First-principles data

Compound, Space group, System, Method, Remark, Result
clean TiN(100), -, "reaction benzaldehyde → C7H6O* (in which its C bonds to the surface's N), 1.16 nm² surface unit cell, gas-phase pressure of 10 Pa", transition-state theory on rev-vdW-DF2//r²SCAN+rVV10, this method missed its lab check on sticking probabilities, "common logarithm of the forward reaction rate coefficient (per second, from the adsorbed state) at 250 °C 4.2"
"dissociative electron ionisation of an isolated SeHI molecule into SeI⁺, atomic hydrogen and 2 outgoing electrons", -, -, B2GP-PLYP-D3(BJ)//ωB97X-D3(BJ), not checked against measurements, thermochemical onset at 0 K 11.55 eV
gas-phase reaction YCl2Br → YCl2 + Br, -, -, r²SCAN-D4//PBE0-D3(BJ), not checked against measurements, BDE at 298 K 452.2 kJ mol⁻¹
ZrO₂ in the polar orthorhombic Pca2_1 phase, -, "(111) film, -3% biaxial strain, homogeneous switching via the tetragonal phase", r2SCAN meta-GGA, the same calculation in r2SCAN+rVV10 missed its lab check; the tetragonal structure is distorted; real films switch at far lower fields, "intrinsic coercive field for forward switching, from the steepest slope of the energy path 11.4 MV/cm; homogeneous-switching coercive field from the path's steepest slope, backward 11.4 MV/cm"
"P42/nmc HfO₂ containing 12.5 cation% La, 6.25 cation% Ge and compensating vacancies on 3.12% of O sites", -, "zero stress, one Hf₂₆La₄Ge₂O₆₂ special quasirandom structure (SQS)", DFT (PBEsol), "the same calculation in r2SCAN+rVV10 missed its lab check; the tetragonal cell is distorted, and is tetragonal only on average", "mean strain-clamped static permittivity, electronic plus ionic 28.8; smallest eigenvalue of the static ε_r tensor at zero strain change 24.1; second-largest principal static permittivity at constant strain 27.1; highest principal static relative permittivity at constant strain 35.2"
"indium zinc oxide (amorphous, 1 In per 2 Zn)", -, "Zn atom (neighbours O at 1.95, 2.00, 2.04 and 2.10 Å; nearest metal Zn at 2.79 Å; 2.59 Å from the defect) at interstitial H (charge +1; as a hydroxyl; nearest metals Zn at 2.4 Å, Zn at 2.6 Å, Zn at 2.6 Å, Zn at 2.6 Å and Zn at 2.7 Å)", LAK ΔSCF on r²SCAN geometries, "not checked against measurements; a learned potential made the glass; the structure isn't a minimum in HSE06; without the cell's charged background, about 0.2 eV higher per unit of positive charge", XPS chemical shift ΔE_b of the Zn 2p level relative to its mean in the defect-free film 0.50 eV
clean TiSi₂(001) with the C54 structure, -, "reaction HfCl4 → HfCl3* + Cl* at a full inhibitor layer of ethanol (bound by EtOH → C2H5O* + H*; 5.1 per nm²), 1.57 nm² surface unit cell, gas-phase pressure of 10 Pa", transition-state theory on optB88-vdW//r²SCAN+rVV10, "not checked against measurements; from a constrained structure, not a true saddle; other bonds change too; the inhibitors move aside, over an unknown barrier; the product can fall back, so it assumes a further step that takes 1 s; the slab has a lower form; the top may be a constrained point on the way into the layer; with estimated vibrations", "log₁₀ of the net reaction rate per surface site (s⁻¹) at 150 °C, side reactions ignored -17.8; log₁₀ of the net reaction rate per surface site (s⁻¹) at 250 °C, side reactions ignored -17.1; log₁₀ of the net reaction rate per surface site (s⁻¹) at 350 °C, side reactions ignored -16.5"
reaction Mo(CH2CHCH2)Cp(CO)2* → Mo(CH2CHCH2)(CO)2* + (Cp)* on Mo(321), -, -, rev-vdW-DF2, "the barrier may be far too high, as the path may not begin at the reactant's lowest pose", "r(Mo···C) of the scissile bond in the transition structure 3.35 Å; transition-state imaginary-mode wavenumber with immobile slab atoms, sign dropped 84 1/cm; Q_ads^TS (Bader, net) -2.96 e; ZPE correction to the forward barrier 0.02 eV"
Si–Si bond cleavage by aqueous HF₂⁻ at the (100)-like SiHF-Si edge site of the H-terminated Si10 cage cluster, -, "3 additional explicit water molecules, 1 M etchant, associative pathway, not the lowest path found", ωB97M-V/SMD//B3LYP-D4, "this method missed its lab check; rough, as a constrained structure stands in for a saddle", Gibbs free energy barrier at 25 °C (largest rise from the reactants or any preceding minimum) 70.1 kJ mol⁻¹
the gas-phase dissociative electron attachment e⁻ + Ru(CO)(NH3) → Ru(CO)⁻ + NH3, -, -, PBE0-D3(BJ)//ωB97X-D3(BJ), not checked against measurements, thermochemical onset at 0 K 0.19 eV
non-crystalline In–Ga–Zn oxide with [In]:[Ga]:[Zn] = 4:2:3, -, "O atom (neighbours Ga at 1.86 Å (which has 4 O), Zn at 1.92 Å (4 O), Zn at 2.05 Å (5 O); 2.64 Å from the defect) at an O vacancy holding one H (charge -1; as H on metal; the missing O was bonded to 1 In, 1 Ga and 1 Zn; nearest metals Zn at 1.8 Å, In at 1.8 Å, In at 2.8 Å, In at 2.9 Å and Ga at 3.1 Å)", HSE06 ΔSCF on r²SCAN geometries, "not checked against measurements; a learned potential made the glass; metals trap two of the electrons, and in HSE06 such forms are almost never as stable as charge +1; without the cell's charged background, about 0.2 eV higher per unit of positive charge", XPS chemical shift ΔE_b of the O 1s level relative to its mean in the defect-free film -0.40 eV
HCP Ru (0001)/BCC Mo (110) heterostructure, -, "listed bottom to top, common cell with 12:11 surface unit cells, peak strain 2%, successive crystals' close-packed directions rotated 14°", r2SCAN meta-GGA, an idealized interface, Q_Bader/A of the lower Ru -3.1 e/nm²; areal Bader charge density of the top Mo 3.1 e/nm²
YAG (yttrium aluminum garnet), Ia3̄d, "Mo_Al defect, at the 16a Wyckoff position, CN = 6 (O), d_avg = 1.92 Å, growth conditions most favourable for incorporation, Δμ(Mo) = -0.06 eV, Δμ(Al) = -3.56 eV, zero = pure element", r²SCAN with HSE06 band edges, not checked against measurements, defect formation energy of the +2 charge state for E_F at the valence band edge -5.24 eV; defect formation energy of the +1 charge state for E_F at the valence band edge -2.56 eV; defect formation energy of the 0 charge state for E_F at the valence band edge 1.07 eV; E_form (E_F at midgap) 0.56 eV
aqueous-phase oxidation by peroxyacetic acid of the Si-Si bond in silicon modeled as a SiHF₂-SiH₃ cluster, -, "explicit solvation by 3 extra waters, 1 molar etchant, oxidation in more than one elementary step", r²SCAN-D4/SMD//B3LYP-D4, this method missed its lab check, "Gibbs free energy of the reactant complex relative to the separated reactants at 25 °C 22.6 kJ mol⁻¹; Gibbs free energy of the intermediate (adduct) relative to the separated reactants at 25 °C 21.9 kJ mol⁻¹; Gibbs energy of the second transition state relative to the separated reactants (2 Si-O bonds form, Si-Si breaks and O-O breaks, 25 °C) 8.5 kJ/mol; Gibbs free energy of the product complex relative to the separated reactants at 25 °C -516.3 kJ mol⁻¹"
a 3-atom Ir cluster on bare monoclinic HfO2(-111), -, -, r²SCAN+rVV10, "this method missed its lab check; reactions weren't searched for, so a lower one may exist", energy of the configuration with broken surface bonds relative to the lowest-energy intact one -0.39 eV
biaxially strained (+1.5%) clean Si(001)-(2×1), -, "reaction Bi (adatom) + Si (top layer) → Bi (top layer) + Si (adatom) (incorporation of an adatom), slab model with a 2.44 nm² lateral cell", HSE06-D3(BJ)//r²SCAN+rVV10, not checked against measurements; includes a change in the dimers' buckling and spins; includes a rearrangement of the surface, incorporation energy (negative if favourable) -0.13 eV
tetragonal (P42/nmc) ZrO₂:Al with Al at a cation-site fraction of 6.25% and compensating V_O at an O-site fraction of 1.56%, -, "polar-phase (111) in-plane lattice, ε_∥ = +3%, this phase in its lowest-energy epitaxial orientation, single quasirandom Zr₃₀Al₂O₆₃ supercell", r²SCAN+rVV10, "not checked against measurements; the tetragonal cell is distorted, and is tetragonal only on average", shortest axis of the pseudocubic unit cell 5.111 Å; b_pc (a_pc ≤ b_pc ≤ c_pc) 5.123 Å; longest pseudocubic lattice constant 5.253 Å
isolated system of one neutral fluorine atom and one neutral cesium atom, -, "lowest-energy electronic solution found, head-on encounter, energy as E_CM", scalar-relativistic CCSD(T), not checked against measurements, distance of closest approach at 1000 eV 0.4934 Å; distance of closest approach at 3000 eV 0.3255 Å
gaseous Sb(NMe2), -, name: (dimethylamido)antimony, CCSD(T)//ωB97X-D3(BJ), not checked against measurements, anion vertical detachment energy 1.06 eV
amorphous Al₂O₃ with one added Ni atom, -, "q = 0 e, averaged over the simulation cells", r²SCAN+rVV10 on r²SCAN geometries, not checked against measurements; a learned potential made the glass, barrier for 10 Å migration out of its deepest site 2.08 eV
4H-silicon carbide, P6₃mc, "V_C–Hᵢ, 4H polytype, charge -1, on the C site with 4 Si at 1.89 Å, atom: Si with 1 H at 1.64 Å and 3 C at 1.90 to 1.92 Å, 1.6 Å from the defect", r²SCAN ΔSCF, such values missed their lab check; the frozen core may make Si's shifts 10 to 20% too large, Si 2p core-level shift relative to the same site in the perfect crystal -1.49 eV; ΔE_B(Si 2p) relative to the perfect-crystal Si site average -1.47 eV; initial-state Si 2p binding-energy shift with respect to the corresponding site in the pristine crystal -1.03 eV; final-state relaxation contribution to the Si 2p BE shift from the perfect-lattice value at the same site -0.46 eV
the reaction Co(CO)3* → Co(CO)2* + CO* on Si-terminated CoSi2(111), -, -, harmonic transition-state theory on optB88-vdW//rev-vdW-DF2, "the same calculation in rev-vdW-DF2 missed its lab check on barriers; no saddle, as the path falls straight to the products", "log10 of the forward rate constant in s⁻¹ at 200 °C 8.0; log10 of the forward rate constant in s⁻¹ at 300 °C 8.7; log10 of the forward rate constant in s⁻¹ at 400 °C 9.1; 300 °C reverse rate constant per site at unit coverages, log10(k/s⁻¹) 1.9"
"(In, Ta) co-doped monoclinic Hf₀.₅Zr₀.₅O₂ (P21/c) with 3.12% In and 3.12% Ta on the cation sites", -, "zero stress, one Hf₁₅Zr₁₅InTaO₆₄ special quasirandom structure (SQS)", DFT-LDA, not checked against measurements, relative energy (polar Pca2_1 phase = 0) -41.2 meV per formula unit
complexation reaction [Al(H₂O)₆]³⁺ + C₇H₄O₃²⁻ = [Al(C₇H₄O₃)(H₂O)₄]⁺ + 2 H₂O in water, -, "ligand, in any protonation state: salicylate", ωB97M-V/SMD//B3LYP-D4 with 12 explicit outer waters plus a DLPNO-CCSD(T) correction found without them, the same calculation in ωB97M-V/SMD missed its lab check; the method's mean absolute error on like measurements is 2.3 log units, log10 of the association constant at 25 °C 16.7